* Fe2VGa (space group Fm-3m), (100) surface, ending in 2 Fe over VGa and, on the other side, ending in VGa over 2 Fe: DFT (r2SCAN) mean surface energy 2.35 J/m², mean tensile surface stress averaged over directions 3.8 N/m
* (112)-oriented Ag2HgGeTe4 surface (space group I-4, tetragonal), outermost layer Te, subsurface Ag2HgGe and, on the other side, outermost layer 3 Te, subsurface Ag2HgGe: r²SCAN+rVV10 mean surface energy 0.46 J/m², mean tensile surface stress averaged over directions 0.0 N/m
* (001)-oriented Sr2YRh4Sn3 surface (space group P-4m2, tetragonal), outermost layer Sr, subsurface Sn and, on the other side, outermost layer Rh, subsurface YSn: DFT (r2SCAN) mean surface energy 0.96 J/m², mean tensile surface stress averaged over directions -0.2 N/m
* Hf5B6 (space group Cmmm), (001) surface, ending in Hf3B2 over Hf2B4 and, on the other side, ending in Hf2B4 over Hf3B2: DFT (r2SCAN) mean surface energy 3.27 J/m², mean tensile surface stress averaged over directions 2.6 N/m
* (0001)-oriented Zr5Sb3P surface (space group P63/mcm, hexagonal), outermost layer Zr2P, subsurface Zr3Sb3 and, on the other side, outermost layer Zr3Sb3, subsurface Zr2P: DFT (r2SCAN) mean surface energy 1.35 J/m², mean tensile surface stress averaged over directions 0.8 N/m
* Na2TiF6 (space group P321), (11-20) surface, ending in 2 Na over 2 F and, on the other side, ending in Na over Na2F4: DFT (r2SCAN) mean surface energy 0.33 J/m², filled surface states above valence top 0.17 eV, mean tensile surface stress averaged over directions -0.2 N/m
* ScZr6In (space group P4/mmm), (100) surface, ending in ScZr2In over 4 Zr and, on the other side, ending in 4 Zr over ScZr2In: DFT (r2SCAN) mean surface energy 1.52 J/m², mean tensile surface stress averaged over directions 1.7 N/m
* (001)-oriented WAl4 surface (space group Cm, monoclinic), outermost layer W, subsurface 2 Al and, on the other side, outermost layer 2 Al, subsurface Al: DFT (r2SCAN) mean surface energy 1.81 J/m², mean tensile surface stress averaged over directions 1.1 N/m
* (001)-oriented Ti2VPd surface (space group P4/mmm, tetragonal), outermost layer Ti, subsurface V and, on the other side, outermost layer Pd, subsurface Ti: DFT (r2SCAN) mean surface energy 1.85 J/m², mean tensile surface stress averaged over directions 1.6 N/m
* (110)-oriented Ba2ZrVO6 surface (space group I4/mmm, tetragonal), outermost layer Ba2O2, subsurface ZrVO4 and, on the other side, outermost layer ZrVO4, subsurface Ba2O2: r²SCAN+U mean surface energy 1.12 J/m², filled surface states above valence top 0.34 eV, mean tensile surface stress averaged over directions 2.1 N/m
* (10-10)-oriented TlBi2 surface (space group P6/mmm, hexagonal), outermost layer Tl, subsurface Bi and, on the other side, outermost layer Bi, subsurface Bi: r²SCAN+rVV10 mean surface energy 0.47 J/m², mean tensile surface stress averaged over directions 0.0 N/m
* Ca5Ir3O12 (space group P-62m), (11-20) surface, ending in 2 O over 2 Ca and O and, on the other side, ending in 2 Ca over 2 O and O: DFT (r2SCAN) mean surface energy 1.29 J/m², mean tensile surface stress averaged over directions -0.7 N/m